When the reaction Mo(CH2CHCHCH2)3(g) + 3 chd(g) → Mo(s) + 3 cyclo[CH2CH2CH2CH2CHCH](g) + 3 CH2CHCCH(g) (chd: 1,3-cyclohexadiene) is calculated with ωB97M(2) with measured sublimation enthalpies (remark: the same calculation in ωB97M-V missed its lab check), the reaction enthalpy at 298 K is 2.14 eV.
We ran ωB97M(2) with measured sublimation enthalpies on the reaction Ru(CH2CHCHCH2)(PhEt)(g) + 12 (CH3)2NNH2(g) → Ru(s) + 12 CH3NCH2(g) + 12 HCN(g) + 20 H2(g) (PhEt: ethylbenzene) (remark: the same calculation in ωB97M-V missed its lab check) and found that its reaction enthalpy at 298 K is 15.74 eV.
When the reaction Rh(CH2CHCH2)3(g) + 9/2 N2H4(g) → Rh(s) + 6 HCN(g) + 15/2 H2(g) + 3/2 N2(g) + 3 CH4(g) is calculated with CCSD(T) with measured sublimation enthalpies, the reaction enthalpy at 298 K is -1.24 eV.